DFT results

ωB97M-V/SMD//B3LYP-D4 with 12 explicit outer waters run on [Ag(C2H4NO2)(H2O)2] in aqueous solution, T-shaped, singlet, ligand bound by 1 amine N; ligand, in any protonation state: glycinate finished: net intrinsic atomic orbital charge of the outer-sphere water molecules = -0.11 e
ωB97M-V/SMD//B3LYP-D4 with 12 explicit outer waters run on aqueous [MoO3(C6H5O)(OH)]²⁻, trigonal bipyramidal, singlet, ligand bound by 1 phenolic O; ligand, in any protonation state: phenolate finished: net intrinsic atomic orbital charge of the outer-sphere water molecules = -0.51 e
ωB97M-V/SMD//B3LYP-D4 with 12 explicit outer waters run on [CrO2F3]⁻(aq), triangular bipyramid, multiplicity 1 finished: net intrinsic atomic orbital charge of the outer-sphere water molecules = -0.13 e
ωB97M-V/SMD//B3LYP-D4 with 12 explicit outer waters run on [Co(C3H6NO2)(H2O)4]⁺(aq), octahedral, quartet, ligand bound by 1 amine N and 1 carboxyl O; ligand, in any protonation state: L-alaninate finished: net intrinsic atomic orbital charge of the outer-sphere water molecules = 0.25 e
ωB97M-V/SMD//B3LYP-D4 with 12 explicit outer waters run on [ZnCl(OH)(H2O)2] in aqueous solution, singlet, tetrahedral structure finished: net intrinsic atomic orbital charge of the outer-sphere water molecules = 0.08 e
ωB97M-V/SMD//B3LYP-D4 with 12 explicit outer waters run on [CoF(H2O)5]⁺(aq), spin-3/2 octahedral complex finished: net intrinsic atomic orbital charge of the outer-sphere water molecules = 0.29 e
ωB97M-V/SMD//B3LYP-D4 with 12 explicit outer waters run on aqueous [WO2(HPO4)(OH)2(H2O)]²⁻, octahedral, singlet, ligand bound by 1 phosphoryl O, protonated at phosphoryl O; ligand, in any protonation state: phosphate finished: net intrinsic atomic orbital charge of the outer-sphere water molecules = -0.38 e